DFT results

non-crystalline SiO2 with 4.1 surface OH groups per square nanometer, reaction O-H* + Ru(EtCp)2 → O-Ru(EtCp)* + EtCpH (Ru(EtCp)2 = bis(ethylcyclopentadienyl)ruthenium) at a full inhibitor layer of methanesulfonic acid (bound by MeSO3H + OH* → CH3SO3* + H2O; 3.4 per nm²), less one molecule per cell,, 1.45 nm² cell, gas at 10 Pa
functional: transition-state theory on optB88-vdW//r2SCAN+rVV10
remark: not checked against measurements; from a constrained structure, not a true saddle; one patch of a glass that a learned potential made; the slab has a lower form; with estimated vibrations
log10 of the site-normalised net rate (s⁻¹) at 150 °C, parallel reactions not considered: -23.9
log10 of the site-normalised net rate (s⁻¹) at 250 °C, parallel reactions not considered: -20.0
log10 of the site-normalised net rate (s⁻¹) at 350 °C, parallel reactions not considered: -17.3